Calculated properties

- PtAg8 (I4/mmm): r²SCAN B_0 117 GPa
- Y4C2P (Cmcm): r²SCAN B_0 100 GPa